phenakite-type Be₂GeO₄
functional: DFT (r2SCAN)
m* of holes parallel to the (001) plane: 18 m_0
m*h,∥c: 1.8 m_0

YThOsGa (space group No. 38)
functional: DFT (r2SCAN)
Im ε_inter at ħω = 3 eV: 16
Im ε_inter at ħω = 5 eV: 8.7

BaSr₂Re₂O₉ (space group No. 166)
functional: hybrid DFT (HSE06)
calculated energy gap: 0.20 eV

LaAuZn2Ge (space group Imm2)
functional: DFT (r2SCAN)
average Bader charge of La: 1.56 e
average Bader charge of Au: -0.97 e
average Bader charge of Zn: 0.01 e
average Bader charge of Ge: -0.60 e